## Si hopping along O-Si⁴⁺-O at a Si(110)/SiO2 interface, model A (around 8: Si-O-Si 129° and 153°)
r²SCAN (VASP, relaxed, arrangements: 3, force limit: 0.015, mesh: 3) results
energy of formation relative to the atom in the silicon crystal: 3.74 eV

## Ge migration along the O-Si⁴⁺-O path at the Si(110)/SiO$_2$ interface (model D, around site 8, Si-O-Si angles 127° and 136°)
r²SCAN (CP2K, relaxed, basis: TZVP, cutoff ry: 1400, spin orbit: False) results
energy of formation relative to the atom in the silicon crystal: 4.07 eV